First-principles data

Rh(η4-C4H6)Cp/purge/CH3CH2OH/purge sequence for thermal ALD of Rh on Rh(111), doses: 10 Pa for 2 s then 100 Pa for 10 s, with 5 s purges
functional: a mean-field microkinetic model on r²SCAN+rVV10//rev-vdW-DF2 (worse than guessing on published processes)
remark: this model missed its lab check; the precursor already loosens a ligand as it lands; the model has no sink for the precursor's carbon, so any that stays limits growth; the slab's lower magnetic state isn't used; no growth of Rh, with solid C favoured; that may be false, as this functional puts deposition too far uphill; not yet steady
net Rh gain per ALD cycle at a substrate temperature of 400 °C: 0.00 atoms/nm²